Calculated properties

[optPBE-vdW] Rb2InAlS4 (P2/m): hole conductivity effective mass (directional harmonic mean) = 0.809 m₀
[DFT-PBEsol] InN6Sc2Y3 (P4/mmm): frequency of the lowest Γ-point optical mode (negative values denote imaginary frequencies) = -173.9 cm⁻¹
[DFT (r2SCAN)] GaO6V3 (R3): enthalpy of formation = -2.47 eV/atom
[DFT-PBEsol] Cd2Pb2ZnSe5 (R3m), on the lattice of Cd2Hg2ZnSe5 (remark: without LO-TO splitting): highest Γ-point phonon frequency = 241 cm⁻¹
[DFT (r2SCAN)] ScAgSeTe (R-3m), at 0.5 GPa: calculated bandgap = 1.21 eV
[DFT-PBEsol] MoTi (Imma): bulk resistivity at room temperature = 26.3 μΩ·cm
[DFT (r2SCAN)] ZnSnSb2 (I-42d), -2% uniaxial strain along [110]: average lateral strain = 0.491 %
[DFT (r2SCAN)] Bi2La2Lu2PSb (P2/m): enthalpy of formation = -1.25 eV/atom